Simulation summary

crystal, symmetry, case, functional, result, expt.
SnSi3, "R3m, #160", uniaxially strained by +0.5% along [11-20], DFT-PBEsol, unit cell dimension a 4.035 angstrom; lattice constant c 19.84 angstrom; crystal density 3.602 g/cc; average distance from each atom to its closest neighbor 2.412 angstrom; d_min(Si–first shell) 2.343 angstrom; distance from silicon to the furthest atom in its first coordination sphere 2.595 angstrom, -
NbTaP2, "Pmm2, #25", -, DFT-r2SCAN, average volume per atom 16 Å³ per atom, -
B13N2, "R-3m, #166", P = 16 GPa, WC, mean density of states in a window of roughly ±0.4 eV centred on E_F 0.173 states/eV per atom, -
Zr4HfC2P3, "R-3m, #166", -, SevenNet-0 (machine-learned potential), formation energy from the elements -1.2 eV atom⁻¹, -
WSi, "P-6m2, #187", -, DFT-PBEsol, formation energy from the elements -0.1 eV atom⁻¹, -
CuAu-I ordered GaInAs2, -, -, HSE03, calculated band gap 0.6 eV, "Ga0.5In0.5As (alloy): band gap = 0.8 eV (polycrystal, 100 K, direct, n = 5e16 to 2.5e18 cm-3, photoconductivity)"
NiFe2Ru, "P4/mmm, #123", -, SevenNet-0 (machine-learned potential), elastic constant C11 185.2 GPa; elastic constant C12 213.2 GPa; elastic constant C13 164.3 GPa; elastic constant C33 202.0 GPa; elastic constant C44 58.07 GPa, -
CuTe2Br, "P2_1/c, #14", -, HSEsol, calculated band gap 1.3 eV, "optical gap = 1.2 eV (single crystal, 298 K, spectral reflectance)"
Ge3HfSn2O9, P4mm, on the lattice of Ge3HfTi2O9, DFT-PBE, hole conductivity effective mass (directional harmonic mean) 0.990 mₑ, -
Ge3SiO8, "C2/m, #12", uniaxially strained by +1% along [001], LAK, average volume per atom 9 Å³ per atom, -
Zn3Mg2O5, "Imm2, #44", "(010)-plane biaxial strain: +3.6%, cell clamped out of plane", DFT-PBEsol, calculated band gap 1.2 eV, "Zn0.6Mg0.4O (alloy, wurtzite, P63mc): optical gap = 4.35 eV (film, 298 K, direct-gap plot, excitonic edge, barrier layer, optical transmittance)"
NiHfF6, Fm-3m, -, DFT-PBE, magnetic moment per atom 0.2 μ_B/atom, -